Fe2OF3 [Amm2] / r²SCAN+U and HSE06 / 11 component of the elastic stiffness tensor in Voigt notation 227 GPa / 12 component of the elastic stiffness tensor in Voigt notation 113 GPa / 13 component of the elastic stiffness tensor in Voigt notation 95.8 GPa / 22 component of the elastic stiffness tensor in Voigt notation 220 GPa / 23 component of the elastic stiffness tensor in Voigt notation 45.0 GPa / 33 component of the elastic stiffness tensor in Voigt notation 262 GPa